Computed values

According to SCAN+rVV10, MoMn2Al5 [I4/mmm] (-4.5% [100] uniaxial strain, lateral dimensions fixed) has a D(E) averaged from about 0.2 eV below to about 0.2 eV above EF of 0.433 states/eV per atom, a spin polarisation of the electronic states near the Fermi level of 16.70 % and a maximum local spin moment of 2.652 μ_B.